single Mg adatom at a close-packed step on vicinal Ni(100)
functional: transition-state theory on RPBE
remark: the same calculation in r2SCAN+rVV10 missed its lab check on barriers
periphery-diffusion hopping rate per path along the foot of the step at 25 °C: 1.8e+09 s⁻¹
periphery-diffusion hopping rate per path along the foot of the step at 100 °C: 8.2e+09 s⁻¹
periphery-diffusion hopping rate per path along the foot of the step at 250 °C: 4.7e+10 s⁻¹
periphery-diffusion hopping rate per path along the foot of the step at 400 °C: 1.2e+11 s⁻¹

a single Zr adatom at an A step (with a square microfacet) of Ir(111)
functional: transition-state theory on PBEsol with r²SCAN+rVV10's prefactor
remark: the same calculation in r2SCAN+rVV10 missed its lab check on barriers
periphery-diffusion hopping rate per path along the foot of the step at 25 °C: 160 s⁻¹
periphery-diffusion hopping rate per path along the foot of the step at 100 °C: 19000 s⁻¹
periphery-diffusion hopping rate per path along the foot of the step at 250 °C: 4.4e+06 s⁻¹
periphery-diffusion hopping rate per path along the foot of the step at 400 °C: 9e+07 s⁻¹